Simulation summary

1. amorphous form of InGaZnO4, In atom (bonded to 6 O; 3.32 Å from the defect) at interstitial H (charge +1; as a hydroxyl; nearest metals In at 2.3 Å, Ga at 2.4 Å, In at 2.5 Å, Ga at 2.6 Å and Ga at 2.9 Å): LAK on r2SCAN geometries (remark: such values missed their lab check, which had only other elements; a learned potential made the glass) ¹¹⁵In NMR quadrupolar coupling parameter C_Q 132 MHz
2. amorphous phase of In-Ga-Zn-O with 2:1:1 cation stoichiometry, In atom (bonded to 6 O at 2.08 to 2.60 Å), undefected host, quenched structure no. 2: r2SCAN (remark: such values missed their lab check, which had only other elements; a learned potential made the glass) ¹¹⁵In NMR quadrupolar coupling parameter C_Q 104 MHz, quadrupole asymmetry parameter η 0.57